First-principles data

Sn₂GeSiO₈ in P1, #1 by DFT (PBE) (remark: doubtful: it includes the strain energy of another functional's geometry) -> total energy with respect to the P2/m-ordered phase -12.56 meV/atom
MgZn₂O₃ in P2₁/m, #11 by rigid-ion Morse (force field) -> total energy with respect to the P2/m-ordered phase -0.937 meV/atom
TaNbW₂ in C2/m, #12, C2/m chemical order, 67% hetero-pairs by WC (remark: doubtful: it includes the strain energy of another functional's geometry) -> total energy with respect to the P2/m-ordered phase -3.476 meV/atom
WMo₃ in P1̄, #2 by WC (remark: doubtful: it includes the strain energy of another functional's geometry) -> total energy with respect to the P2/m-ordered phase -1.105 meV/atom
Sn₂S₃Se in Cm, #8, atomic ordering with P3m1 symmetry by HSEsol (remark: doubtful: it includes the strain energy of another functional's geometry) -> total energy with respect to the P2/m-ordered phase 3.634 meV/atom
W₃Mo in C2/m, #12, atomic ordering with Immm symmetry by EAM (force field) -> total energy with respect to the P2/m-ordered phase 3.319 meV/atom
TaNbO₅ in Amm2, #38 by SevenNet-l3i5 (machine-learned potential) (remark: doubtful: the cells may differ in a second way, such as a distortion that only some of them made, so their differences needn't come from the stated change) -> total energy with respect to the P2/m-ordered phase -1.151 meV/atom